First-principles data

## LiZr2Tc (Fm-3m)
anisotropic Eliashberg theory in PBEsol results
superconducting temperature by anisotropic Eliashberg theory: 2.9 K